Calculated properties

MgAg5Ga2 [I4/mmm]
functional: r2SCAN
spectral width of the hyperbolic regime: 0.00 eV
average interband ε₂ between 800 and 2500 nm: 34

Y2Zn2Al [Immm]
functional: r2SCAN
spectral width of the hyperbolic regime: 0.00 eV
average interband ε₂ between 800 and 2500 nm: 37

Mg3In4Sn [C2/m]
functional: r2SCAN
spectral width of the hyperbolic regime: 0.00 eV
average interband ε₂ between 800 and 2500 nm: 67

Ni6GeAs [P4/mmm]
functional: r2SCAN
spectral width of the hyperbolic regime: 0.00 eV
average interband ε₂ between 800 and 2500 nm: 45

La2Ni5Ir5 [Pmmm]
functional: r2SCAN
spectral width of the hyperbolic regime: 0.00 eV
average interband ε₂ between 800 and 2500 nm: 59

LaInGa2 [P4/mmm]
functional: r2SCAN
spectral width of the hyperbolic regime: 0.00 eV
average interband ε₂ between 800 and 2500 nm: 40

Y4Ag3Sn [I4/mmm]
functional: r2SCAN
spectral width of the hyperbolic regime: 0.00 eV
average interband ε₂ between 800 and 2500 nm: 25

Zr3Rh2Cu [P4/mmm]
functional: r2SCAN
spectral width of the hyperbolic regime: 0.00 eV
average interband ε₂ between 800 and 2500 nm: 49